Simulation summary

At the transition-state theory on HSE06-D3(BJ)//r2SCAN+rVV10 level, the reaction [C2H3O2]* + Mo(CO)6 → [C2H3O2]Mo(CO)5* + CO at a full inhibitor layer of acetic acid (bound by AcOH + OH* → C2H3O2* + H2O; 5.4 per nm²), less one molecule per cell, on a-Al2O3 with an OH site density of 7.2 sites/nm² (cell footprint 1.11 nm², gas pressure set to 10 Pa) (remark: not checked against measurements; one patch of a glass that a learned potential made; the reference layer relaxed to a lower form; the slab has a lower form; with estimated vibrations) shows a log10 of the site-normalized net reaction rate in s⁻¹ at 150 °C, with competing channels neglected of -7.9, a log10 of the site-normalized net reaction rate in s⁻¹ at 250 °C, with competing channels neglected of -6.5 and a log10 of the site-normalized net reaction rate in s⁻¹ at 350 °C, with competing channels neglected of -5.5.
At the transition-state theory on r2SCAN+rVV10 level, the reaction Mo(NtBu)2(NMe2)2 → Mo(NtBu)2(NMe2)* + NMe2* (Mo(NtBu)2(NMe2)2 = bis(tert-butylimido)bis(dimethylamido)molybdenum) on clean Cu(111) (cell footprint 1.48 nm², gas pressure set to 10 Pa) (remark: this method missed its lab check on sticking probabilities; the product can fall back, so it assumes a further step that takes 1 s) shows a log10 of the site-normalized net reaction rate in s⁻¹ at 150 °C, with competing channels neglected of 3.9, a log10 of the site-normalized net reaction rate in s⁻¹ at 250 °C, with competing channels neglected of 4.0, a log10 of the site-normalized net reaction rate in s⁻¹ at 350 °C, with competing channels neglected of 1.8 and a log10 of the site-normalized net reaction rate in s⁻¹ at 450 °C, with competing channels neglected of -0.7.